{"compound": "a-InGaZnO4 cooled at a rate of 3 × 10¹² K/s", "system": "In atom (neighbours O at 2.08, 2.10, 2.11, 2.13 and 2.32 Å; nearest metal Ga at 3.14 Å; 3.81 Å from the defect) at an O vacancy (charge +1; the missing O was bonded to 1 In, 1 Ga and 2 Zn; nearest metals Ga at 1.6 Å, In at 2.1 Å, Zn at 2.5 Å, Zn at 2.5 Å and Zn at 3.7 Å)", "method": "HSE06 on r²SCAN geometries", "remark": "not checked against measurements; a learned potential made the glass; this method's Ga and In couplings were 30 to 70% too small in two measured radicals; the isotropic part lacks core polarization; this form is never the stable one in HSE06", "isotropic ¹¹⁵In hyperfine coupling [MHz]": 117, "principal ¹¹⁵In hyperfine value (smallest in size) [MHz]": 115, "principal ¹¹⁵In hyperfine value (middle in size) [MHz]": 115, "principal ¹¹⁵In hyperfine value (largest in size) [MHz]": 120}
{"compound": "amorphous oxide with a metal composition of In:Ga:Zn = 3:2:1", "system": "In atom (neighbours O at 2.04, 2.05, 2.12 and 2.34 Å; nearest metal Ga at 3.15 Å; 2.19 Å from the defect) at an O vacancy (charge +1; the missing O was bonded to 2 In and 2 Ga; nearest metals Ga at 1.8 Å, Ga at 1.9 Å, In at 2.2 Å, In at 2.4 Å and Ga at 3.5 Å)", "method": "r2SCAN", "remark": "not checked against measurements; a learned potential made the glass; this method's Ga and In couplings were 30 to 70% too small in two measured radicals; the isotropic part lacks core polarization; this form is never the stable one in HSE06", "isotropic ¹¹⁵In hyperfine coupling [MHz]": -28.7, "principal ¹¹⁵In hyperfine value (smallest in size) [MHz]": -23.2, "principal ¹¹⁵In hyperfine value (middle in size) [MHz]": -31.2, "principal ¹¹⁵In hyperfine value (largest in size) [MHz]": -31.8}
{"compound": "amorphous oxide with a metal composition of In:Ga:Zn = 1:2:1", "system": "In atom (neighbours O at 2.05, 2.14, 2.15, 2.18 and 2.35 Å; nearest metal Zn at 2.98 Å; 7.22 Å from the defect) at an O vacancy holding one H (charge 0; as H on metal; the missing O was bonded to 1 In, 1 Ga and 1 Zn; nearest metals In at 2.0 Å, Zn at 2.1 Å, Ga at 2.5 Å, Ga at 3.2 Å and Zn at 3.5 Å)", "method": "LAK on r²SCAN geometries", "remark": "not checked against measurements; a learned potential made the glass; the isotropic part lacks core polarization; this form is never the stable one in HSE06", "isotropic ¹¹⁵In hyperfine coupling [MHz]": 26.2, "principal ¹¹⁵In hyperfine value (smallest in size) [MHz]": 25.1, "principal ¹¹⁵In hyperfine value (middle in size) [MHz]": 25.1, "principal ¹¹⁵In hyperfine value (largest in size) [MHz]": 28.5}
{"compound": "a-InGaO (In:Ga = 1:1)", "system": "In atom (neighbours O at 2.09, 2.18, 2.19, 2.21, 2.22 and 2.42 Å; nearest metal Ga at 3.15 Å; 4.11 Å from the defect) at an O vacancy holding one H (charge 0; as H on metal; the missing O was bonded to 2 In and 1 Ga; nearest metals Ga at 1.8 Å, In at 2.3 Å, In at 2.6 Å, In at 3.7 Å and In at 3.7 Å)", "method": "r2SCAN", "remark": "not checked against measurements; a learned potential made the glass; it may ionize in a larger cell; this method's Ga and In couplings were 30 to 70% too small in two measured radicals; the isotropic part lacks core polarization; this form is never the stable one in HSE06", "isotropic ¹¹⁵In hyperfine coupling [MHz]": 158, "principal ¹¹⁵In hyperfine value (smallest in size) [MHz]": 155, "principal ¹¹⁵In hyperfine value (middle in size) [MHz]": 156, "principal ¹¹⁵In hyperfine value (largest in size) [MHz]": 162}
{"compound": "a-InGaO (In:Ga = 2:1)", "system": "In atom (neighbours O at 2.13, 2.14, 2.16, 2.19 and 2.23 Å; nearest metal Ga at 3.02 Å; 4.88 Å from the defect) at an O vacancy holding one H (charge 0; as H on metal; the missing O was bonded to 2 In and 2 Ga; nearest metals Ga at 1.9 Å, Ga at 2.1 Å, In at 2.2 Å, In at 2.6 Å and Ga at 3.4 Å)", "method": "HSE06 on r²SCAN geometries", "remark": "not checked against measurements; a learned potential made the glass; it may ionize in a larger cell; this method's Ga and In couplings were 30 to 70% too small in two measured radicals; the isotropic part lacks core polarization; this form is never the stable one in HSE06", "isotropic ¹¹⁵In hyperfine coupling [MHz]": 141, "principal ¹¹⁵In hyperfine value (smallest in size) [MHz]": 138, "principal ¹¹⁵In hyperfine value (middle in size) [MHz]": 138, "principal ¹¹⁵In hyperfine value (largest in size) [MHz]": 146}